DFT results

- β-Si$_3$N$_4$(0001) surface with 6.0 NH$_2$/nm² and 6.0 NH/nm², recoil ejection of NH from the surface, kick along the outward normal to the group NH as a whole, which has 2 N-Si bonds to the surface and whose N lies 2.35 Å below the highest atom, 1.50 nm² cell at 0 K: r2SCAN mean length of its N-Si bonds to the surface (before the kick) 1.71 Å, N-H bond length within the group (before the kick) 1.02 Å, summed Bader atomic charges of the moiety before the momentum kick -1.54 e, q(N) of the kicked atom (Bader partitioning, before recoil) -2.00 e, average QTAIM charge of the Si atoms directly bonded to it before the impulse 3.08 e